DFT results

Ca6Mn3FeO12 [#155]
functional: PBE+U
largest spin moment on one atom: 4.530 μB

Mo2SSe3 [#156], +1% (0001) biaxial strain
functional: PBE+D3(BJ)
hole mass (harmonic mean over directions): 0.816 m_e
energy relative to the unstrained cell: 2.748 meV/atom
mean in-plane stress, positive in tension: 2.342 GPa

fluorite-type PtGa2
functional: GGA-PBEsol
density of states within about 0.2 eV of the Fermi level: 0.387 states/eV per atom
mean Fermi velocity: 10.46 10⁵ m/s

TlInClBr [#99], +1% strain applied along the [001] axis
functional: GGA-PBE
volume: 31.9 Å³ per atom

PtCu5 [#12]
functional: GGA-PBEsol
mean distance from the Pt site to its 12 nearest neighbours: 2.597 Å

CdI2-type SnSe2, +2.4% (0001) biaxial strain
functional: revPBE+D3(BJ)
lowest optical phonon at the zone centre (negative if imaginary): 136.1 cm⁻¹

ReZn [#221]
functional: GGA-PBE
density of states within about 0.2 eV of the Fermi level: 0.887 states/eV per atom
mean Fermi velocity: 5.483 10⁵ m/s

Co4HfZrSi4 [#12]
functional: GGA-PBEsol
density of states within about 0.2 eV of the Fermi level: 0.511 states/eV per atom